DFT results

[RPBE] Fe2Co (space group Fmmm) (remark: doubtful: it includes the strain energy of another functional's geometry): ΔH_f = 0.01 eV per atom
[MS2] alpha-Si₃N₄ (space group P31c) (remark: doubtful: it includes the strain energy of another functional's geometry): ΔH_f = -1.18 eV per atom; vs experimental value: formation enthalpy = -828.9 kJ/mol (α)
[rev-vdW-DF2] WMoTe₄ (space group Cm) (remark: doubtful: it includes the strain energy of another functional's geometry): ΔH_f = -0.05 eV per atom
[MACE-MPA-0+D3(BJ) (machine-learned potential)] Al₂CTe (space group R3m): ΔH_f = 0.01 eV per atom